First-principles data

- hydroxylated α-cristobalite SiO2(101) (single silanols, 4.9 OH/nm²), band of the O-H stretch of weakly hydrogen-bonded OH bonded to Hf and Si (one mode per cell) at the reacting site after the step O-HfBr3* + H2S → O-HfBr2(SH)* + HBr (earlier: HfBr4 binds at O-H and loses Br as HBr), 1.6 nm² per periodic cell: rev-vdW-DF2 (remark: not checked against measurements; the product may have lower forms) integrated IR absorption intensity per cell, polarised along the surface normal 0.0 km/mol
- H-terminated Si(100)-(2×1) (one H per dimer atom), band of the symmetric C-H stretch of CH3 bonded to C (mixed with the antisymmetric C-H stretch of CH3 bonded to O; 2 modes per cell) at the reacting site after the step Si-H* + Hf(MeCp)2Me(OMe) → Si-Hf(MeCp)2(OMe)* + CH4, 1.2 nm² per periodic cell: rev-vdW-DF2 (remark: not checked against measurements; the product may have lower forms) integrated IR absorption intensity per cell, polarised along the surface normal 26 km/mol